First-principles data

Crystal & Symmetry & System & Theory & Result \\
\hline
VGe2O6 & C2/c & (001) surface, 10.4 Å film & DFT (r2SCAN) & E_vac − E_F 7.13 eV \\
B₂Ba₂ClO₆Y & P2₁/m & neutral barium-site vacancy (15-fold site), 48-atom cell, chemical potentials of the pure elements & MACE-MPA-0+D3(BJ) (machine-learned potential) & defect formation enthalpy ΔH_f 7.67 eV \\